We ran r²SCAN on an O atom (bonded to 2 In and 2 Ga; 3.28 Å from the defect) at an O vacancy (charge +2; the missing O was bonded to 1 In, 1 Ga and 2 Zn; nearest metals Zn at 1.9 Å, Ga at 2.1 Å, Zn at 2.5 Å, In at 3.0 Å and Ga at 3.1 Å) in amorphous InGaZnO4 (a-InGaZnO4) (remark: not checked against measurements; a learned potential made the glass; without the cell's charged background, about 0.2 eV higher per unit of positive charge; with the core hole its sign may differ) and found that its initial-state chemical shift of the O 1s binding energy from its mean in the defect-free film is 0.03 eV and its change in the atom's initial-state O 1s binding energy on introducing the defect is 0.20 eV.